Calculated properties

With r²SCAN, we obtain for the (211) surface of Cr3Ni2C (space group P4132) a surface energy γ of 2.35 J/m².
Calculations on monoclinic IrZrYO6 (space group Cc) with r²SCAN yield a calculated electronic band gap of 0.00 eV.